Formula & Space group & Case & Theory & Remark & Result \\
\hline
MgHf2C & R3m, no. 160 & - & SevenNet-0 (machine-learned potential) & without LO-TO splitting & ω_max(Γ) 516 cm^-1 \\
wurtzite gallium monoarsenide & P63mc, no. 186 & ε_biax = +1.5% in the (11-20) plane & DFT (LDA) & - & energy relative to the unstrained structure 4.892 meV/atom; average in-plane stress (σxx + σyy)/2 (tensile > 0) 2.282 GPa \\
CoPt4Ni2Cu & P4mm, no. 99 & - & DFT (r2SCAN) & - & density of states within about 0.2 eV of the Fermi energy 0.827 states/eV per atom; spin polarisation of the electronic states near the Fermi level -59.17 %; modulus of rigidity (Hill average) 94.43 GPa; Hill-averaged Young's modulus 248.6 GPa; elastic modulus C11 386.5 GPa; elastic modulus C12 129.8 GPa \\
Cs3RhCl6 & R-3, no. 148 & - & PBEsol+DMFT & - & calculated energy gap 2.37 eV \\